Calculated properties

crystal, symmetry, method, result
Li2MgHg, F-43m, DFT-r2SCAN, bulk modulus B 37 GPa
Sr3La4O9, Cc, DFT-r2SCAN, shear modulus μ 46 GPa; Young's modulus E 118 GPa